Calculated properties

Compound, Symmetry, Functional, Result
Cu₂SiSe₃, No. 36, r²SCAN, nearest-neighbour Si–Se distance 2.26 Å; nearest-neighbour Cu–Se distance 2.39 Å
double perovskite Sr₂SmSbO₆, -, r²SCAN, nearest-neighbour Sb–O distance 1.99 Å; nearest-neighbour Sm–O distance 2.29 Å; nearest-neighbour Sr–O distance 2.53 Å
LiSbS₂, No. 15, r²SCAN, nearest-neighbour Sb–S distance 2.46 Å; nearest-neighbour Li–S distance 2.69 Å
Ag2TeO5, Cc, r²SCAN, nearest-neighbour Te–O distance 1.88 Å; nearest-neighbour Ag–O distance 2.02 Å
Sr₃Ti₂O₅F₄, No. 139, r²SCAN, nearest-neighbour Ti–O distance 1.92 Å; nearest-neighbour Ti–F distance 1.96 Å; nearest-neighbour Sr–F distance 2.45 Å; nearest-neighbour Sr–O distance 2.75 Å
Ba6Fe8S15, I4/m, r²SCAN, nearest-neighbour Fe–S distance 2.26 Å; nearest-neighbour Ba–S distance 3.09 Å
Hf₅BN₄, No. 87, r²SCAN, nearest-neighbour Hf–N distance 2.26 Å; nearest-neighbour Hf–B distance 2.28 Å
Zn₂(BO₃)(OH), No. 4, r²SCAN, nearest-neighbour H–O distance 0.98 Å; nearest-neighbour B–O distance 1.37 Å; nearest-neighbour Zn–O distance 1.93 Å
SnNb3(PO4)6, R3, r²SCAN, nearest-neighbour P–O distance 1.51 Å; nearest-neighbour Nb–O distance 1.95 Å; nearest-neighbour Sn–O distance 2.02 Å
SrAl2As2O7, R32, r²SCAN, nearest-neighbour Al–O distance 1.69 Å; nearest-neighbour As–O distance 1.79 Å; nearest-neighbour Sr–O distance 2.60 Å
Li₂ZnGeS₄, No. 7, r²SCAN, nearest-neighbour Ge–S distance 2.22 Å; nearest-neighbour Zn–S distance 2.32 Å; nearest-neighbour Li–S distance 2.39 Å
Cu₂CdSnTeSe₃, No. 8, r2SCAN+rVV10, nearest-neighbour Cu–Se distance 2.40 Å; nearest-neighbour Cu–Te distance 2.55 Å; nearest-neighbour Sn–Se distance 2.58 Å; nearest-neighbour Cd–Se distance 2.66 Å